First-principles data

Mg2PN3(100)/BeO(0001)A was studied in r²SCAN+rVV10, where its interface separation energy equals 1.67 J/m², its shortest distance across the interface equals 1.63 Å and its interfacial dipole shift equals -0.0665 eV.
Nb5Se4(110)/NiSi(001) was studied in r²SCAN+rVV10, where its interface separation energy equals 1.48 J/m², its shortest distance across the interface equals 2.46 Å and its work function difference (film minus the substrate) equals -0.376 eV.
Ag(001)/Mg2SiO4(100) was studied in r²SCAN+rVV10, where its interface spacing equals 2.12 Å.
Ti(0001)/α-W(111) was studied in r²SCAN+rVV10, where its interface separation energy equals 5.57 J/m², its shortest distance across the interface equals 2.51 Å and its work function difference (film minus the substrate) equals 0.437 eV.
tetragonal LiCu3(112) surface (I4/mmm, #139) was studied in r²SCAN, where its work function equals 4.0 eV.
NiAl(110) on Ti-ended CaTiO3(010) (orthorhombic perovskite structure) was studied in r²SCAN+rVV10 (remark: this method failed a lab check: a work of adhesion's change between two substrates), where its work of interfacial separation per unit area equals 1.22 J/m², its Wad (capped at 2γ_metal) equals 1.22 J/m² and its wetting angle equals 113 degrees.
Within r²SCAN, a film of Sb on a-HfO2 (remark: a learned potential made the glass) is found to have a workfunction of the detached gate metal of 4.38 eV and a work per unit area to separate the interface without relaxation of 0.334 J/m².
Within r²SCAN+rVV10, Cu(110)/AgGaTe2(110) is found to have a shortest distance across the interface of 2.44 Å and an interfacial dipole shift of 0.000306 eV.
Within a dielectric-dependent hybrid + SOC, β-Al0.25In0.5Ga1.25O3/β-AlGaO3, (010) orientation, at the in-plane lattice constant of β-Ga2O3 is found to have an Ec(second layer) - Ec(first layer) of 1.40 eV, a calculated bandgap of the first layer of 4.58 eV and a calculated bandgap of the second layer of 6.12 eV.
NdGa2(0001) on top of Ag4SiO4(101) was studied in r²SCAN+rVV10 with HSE06 band edges (remark: this method failed a lab check: a barrier's change between two metals on one substrate; 4f levels left out), where its n-type barrier height equals 0.245 eV and its p-type barrier height equals 1.55 eV.
Within r²SCAN+rVV10 with HSE06 band edges, a rhombohedral Ga2O3(10-11)/YN(100) stack is found to have an Ev(film) - Ev(substrate) of -2.38 eV and an Ec(film) - Ec(substrate) of 1.19 eV.
Within r²SCAN, Hf3ZrO8 (P2) is found to have a K0 of 182 GPa.
PdTe2(0001) on top of SrAs(10-10) was studied in r²SCAN+rVV10 with HSE06 band edges (remark: this method failed a lab check: a barrier's change between two metals on one substrate), where its n-type barrier height equals 0.0658 eV and its p-type barrier height equals 0.506 eV.
Within r²SCAN+rVV10 with HSE06 band edges, R-3m CdCl2(0001) on Pnma GeSe(100) is found to have an Ev(film) - Ev(substrate) of -3.89 eV and an Ec(film) - Ec(substrate) of -0.357 eV.
Au(100)/KBr(100) was studied in r²SCAN+rVV10 (remark: this method failed a lab check: work of separation), where its interface separation energy equals 0.450 J/m².
Within r²SCAN+rVV10, BiTi8O7(010)/Au(111) is found to have an interface separation energy of 1.95 J/m², a shortest distance across the interface of 2.90 Å and a work function difference (film minus the substrate) of -2.16 eV.
Within r²SCAN+rVV10 with HSE06 band edges, an InAs(110)/ScNiSb(110) stack is found to have an Ev(film) - Ev(substrate) of -0.897 eV and an Ec(film) - Ec(substrate) of -0.966 eV.
Within r²SCAN, epsilon-Hf3N2 is found to have an E_f of -1.6 eV atom⁻¹.
Within r²SCAN+rVV10, LaOS(110)/tetragonal HfO2(101) is found to have an interface separation energy of 0.828 J/m², a shortest distance across the interface of 2.49 Å and an interfacial dipole shift of -0.788 eV.
sulfur in copper at 450 K was studied in r²SCAN, where its Gibbs free energy of grain boundary segregation equals -0.993 eV, its strongest segregation energy equals -1.27 eV and its solute relaxation volume equals 3.91 Å³.
Within r²SCAN+rVV10, Cr3Si(100)/CoSi2(111) is found to have an interface separation energy of 4.07 J/m², a shortest distance across the interface of 2.30 Å and a work function difference (film minus the substrate) of -1.09 eV.
Within r²SCAN+rVV10, ThN(100)/CaO(100) is found to have a shortest distance across the interface of 2.52 Å and an interfacial dipole shift of 1.60 eV.
Within r²SCAN+rVV10, SrPd2(111)/Ba5Nb4O15(0001) is found to have a shortest distance across the interface of 2.47 Å and an interfacial dipole shift of -0.0815 eV.
LiPd(10-11) on top of BaSb2O6(10-11) was studied in r²SCAN+rVV10 with HSE06 band edges (remark: this method failed a lab check: a barrier's change between two metals on one substrate), where its n-type barrier height equals 0.824 eV and its p-type barrier height equals 4.04 eV.